CsLa₂I₅ (P4/mbm, No. 127); HSE06; calculated band gap 0.67 eV
V₄Co₂Ni₃Si₃ (C2, No. 5); r2SCAN; calculated band gap 0.00 eV
TlLuTe₂ (R3̄m, No. 166); HSE06; calculated band gap 0.99 eV
Rb3ReO2N2 (Pmn21); PBE; calculated band gap 2.04 eV